DFT results

r2SCAN+U gives Ca6Ni5O15 in P21 a single-crystal elastic constant C11 of 175 GPa, a single-crystal elastic constant C12 of 74.2 GPa, a single-crystal elastic constant C13 of 102 GPa, a single-crystal elastic constant C22 of 190 GPa, a single-crystal elastic constant C23 of 60.3 GPa and a single-crystal elastic constant C33 of 217 GPa. r2SCAN gives CaYCuS3 in Pnma a principal component of the electric field gradient at the copper site of 0.57 ×10²¹ V/m², a (V_xx − V_yy)/V_zz at the Cu site of 0.14, a Cu NQCC (absolute value) of 3.02 MHz and a Cu NQR frequency ν_NQR (highest line) of 1.52 MHz.